Task: estimate the DFT (r2SCAN) result for Mn (manganese) in R-3m, No. 166 (at 10 GPa).
Answer: cell length a 2.433 Å, cell parameter along the c axis 17.75 Å, crystallographic density Dx 9.025 g/cc, ⟨dNN⟩ 2.419 Å, smallest first-neighbour distance of manganese 2.419 Å and longest Mn–X distance (X = first-shell neighbor) 2.433 Å
In the lab, Mn (bcc) at ambient pressure shows a density of 7.47 g/cm³.

Task: estimate the DFT (r2SCAN) result for RbLiZnF6 in P312, No. 149.
Answer: cell length a 5.127 Å, cell parameter along the c axis 6.094 Å, crystallographic density Dx 3.253 g/cc, ⟨dNN⟩ 1.995 Å, smallest first-neighbour distance of zinc 1.885 Å and longest Zn–X distance (X = first-shell neighbor) 1.885 Å

Q: What does DFT (r2SCAN) give for TaSi2C3 in P3m1, No. 156 (-1% uniaxial strain along [0001])?
A: The cell length a is 3.170 Å, the cell parameter along the c axis is 7.970 Å, the crystallographic density Dx is 6.541 g/cc, the ⟨dNN⟩ is 1.926 Å, the smallest first-neighbour distance of carbon is 1.892 Å and the longest C–X distance (X = first-shell neighbor) is 2.146 Å.

Task: estimate the DFT (r2SCAN) result for ordered CdS0.75Se0.25 in Amm2, No. 38.
Answer: cell length a 4.201 Å, b 8.406 Å, cell parameter along the c axis 11.88 Å, crystallographic density Dx 4.947 g/cc and ⟨dNN⟩ 2.558 Å

Q: What does hybrid DFT (HSE06) give for HfZr2TiO8 in I-42m?
A: The cell length a is 5.021 Å, the cell parameter along the c axis is 10.41 Å, the crystallographic density Dx is 6.791 g/cc, the ⟨dNN⟩ is 1.972 Å, the smallest first-neighbour distance of hafnium is 2.187 Å and the longest Hf–X distance (X = first-shell neighbor) is 2.195 Å.

Task: estimate the DFT (r2SCAN) result for TiNi5 in Cmmm.
Answer: cell length a 3.530 Å, b 10.56 Å, cell parameter along the c axis 3.562 Å, crystallographic density Dx 8.534 g/cc and ⟨dNN⟩ 2.472 Å

Task: estimate the r²SCAN+rVV10 result for GeSb2Te4 (GST124) in R3m, No. 160.
Answer: cell length a 4.224 Å, cell parameter along the c axis 42.88 Å, crystallographic density Dx 6.215 g/cc and ⟨dNN⟩ 2.963 Å
Experimentally, GeSb2Te4 (stable, layered, R-3m) has a density of 6.467 g/cm³ (calculated from lattice parameters).

Q: What does DFT (r2SCAN) give for Al2NP in Pmc21, No. 26?
A: The cell length a is 3.467 Å, the b is 6.040 Å, the cell parameter along the c axis is 5.618 Å, the crystallographic density Dx is 2.793 g/cc, the ⟨dNN⟩ is 2.025 Å and the smallest first-neighbour distance of aluminum is 1.910 Å.